Simulation summary

amorphous Si3N4 with 4.3 NH2 and 4.3 NH per nm², HfCl4 adsorbed on a full inhibitor layer of 2,2,6,6-tetramethyl-3,5-heptanedione (enol) (bound by Hthd + NH2* → C11H19O2* + NH3; 1.7 per nm²), less one molecule per cell,, 1.16 nm² cell / rev-vdW-DF2//r²SCAN+rVV10 (remark: not checked against measurements; one patch of a glass that a learned potential made; the reference layer relaxed to a lower form; the slab has a lower form) / molecular adsorption energy (negative if bound) -1.68 eV
α-cristobalite SiO2(101) with 4.9 single silanols per nm², MoO2Cl2 adsorbed on a full inhibitor layer of (dimethylamino)trimethylsilane (bound by SiMe3(NMe2) + H* → SiC3H9* + C2H7N; 2.5 per nm²), 1.63 nm² cell / rev-vdW-DF2//r²SCAN+rVV10 (remark: not checked against measurements) / molecular adsorption energy (negative if bound) -0.30 eV
amorphous Ta2O5 surface with 4.7 OH groups per nm² on which MoCl5 has dissociated into adsorbed MoCl4 and Cl (one O atom moves from the surface to Mo as the product relaxes), H2 adsorbed, lateral cell area: 1.27 nm² / ωB97M-V//r²SCAN+rVV10 (remark: not checked against measurements; one patch of a glass that a learned potential made; the precursor's own reaction is doubtful; the reference surface relaxed to a lower form; the slab has a lower form) / molecular adsorption energy (negative if bound) -0.12 eV
clean TiN(100), MoCl5 adsorbed on a full inhibitor layer of butanethiol (bound by BuSH → C4H9S* + ½ H2; 5.6 per nm²), lateral cell area: 1.78 nm² / optB88-vdW//r²SCAN+rVV10 (remark: not checked against measurements; the adsorbed precursor is ionized, so this holds only at about one per cell; the reference layer relaxed to a lower form) / molecular adsorption energy (negative if bound) -1.00 eV
amorphous Al2O3 surface with an OH density of 7.2 nm⁻², HfCl4 adsorbed on a full inhibitor layer of (dimethylamino)trimethylsilane (bound by SiMe3(NMe2) + H* → SiC3H9* + C2H7N; 2.7 per nm²), less one molecule per cell,, lateral cell area: 1.11 nm² / ωB97M-V//r²SCAN+rVV10 (remark: not checked against measurements; one patch of a glass that a learned potential made; the slab has a lower form) / molecular adsorption energy (negative if bound) -1.97 eV
bare W(110), (diisopropylamino)silane adsorbed, 1.13 nm² cell / RPBE//r²SCAN+rVV10 (remark: not checked against measurements) / molecular adsorption energy (negative if bound) -2.05 eV
pristine Ru(0001), trimethylaluminium adsorbed on a full inhibitor layer of acetic acid (bound by AcOH → C2H3O2* + ½ H2; 7.6 per nm²), lateral cell area: 1.57 nm² / optB88-vdW//r²SCAN+rVV10 (remark: not checked against measurements; the inhibitors move aside, over an unknown barrier) / molecular adsorption energy (negative if bound) -0.77 eV
pristine Co(0001), (benzene)(1,3-cyclohexadiene)ruthenium adsorbed, lateral cell area: 0.84 nm² / optB88-vdW//r²SCAN+rVV10 (remark: not checked against measurements; crowded by its periodic images; the adsorbed molecule has a nearly broken bond) / molecular adsorption energy (negative if bound) -1.90 eV
hydroxylated monoclinic ZrO2(-111) facet bearing 4.5 bridging OH groups per square nanometer, tetrakis(dimethylamido)hafnium adsorbed on a full inhibitor layer of butanethiol (bound by BuSH + OH* → C4H9S* + H2O; 3.0 per nm²), less one molecule per cell,, lateral cell area: 1.33 nm² / ωB97M-V//r²SCAN+rVV10 (remark: not checked against measurements) / molecular adsorption energy (negative if bound) -1.80 eV
pristine Mo(110), Mo(CO)6 adsorbed on a full inhibitor layer of HCOOH (bound by HCOOH → CHO2* + ½ H2; 7.2 per nm²), lateral cell area: 1.54 nm² / r²SCAN+rVV10 (remark: not checked against measurements) / molecular adsorption energy (negative if bound) -0.39 eV
pristine Pt(111), HfCl4 adsorbed on a full inhibitor layer of ethanol (bound by EtOH → C2H5O* + ½ H2; 4.2 per nm²), less one molecule per cell,, lateral cell area: 1.67 nm² / r²SCAN+rVV10 (remark: not checked against measurements) / molecular adsorption energy (negative if bound) -1.87 eV
amorphous HfO2 surface with an OH density of 6.7 nm⁻², benzotriazole adsorbed, lateral cell area: 1.19 nm² / HSE06-D3(BJ)//r²SCAN+rVV10 (remark: not checked against measurements; one patch of a glass that a learned potential made) / molecular adsorption energy (negative if bound) -1.71 eV